DFT (r2SCAN) predicts that Pd9TaTi6 (space group P4/nmm) has a formation energy of -0.57 eV/atom.

r2SCAN+rVV10 predicts that PdTe2 (space group P-3m1) has a rigidity modulus of 27 GPa and a modulus of elasticity of 71 GPa.

DFT (r2SCAN) predicts that Zn32CuTe32 (space group R3m) has a V/N of 28.3 Å3/atom.

r2SCAN+U+rVV10 predicts that MgV2F12 (space group P31c) has a magnetization M of 0.00 μB/atom.

DFT (r2SCAN) predicts that scheelite-type ZnCaF4 has a rigidity modulus of 18 GPa and a modulus of elasticity of 50 GPa.

r2SCAN+rVV10 gives AlGaSe3 (space group R3m) a bulk modulus B of 41 GPa.

GW (G0W0 from r2SCAN) gives Ag4O2N2S (space group Pna21) (start: r²SCAN) a computed bandgap of 2.20 eV.

DFT (r2SCAN) gives the (01-15) surface of MnFe6Co (space group R-3m) an E_surf of 2.55 J m⁻².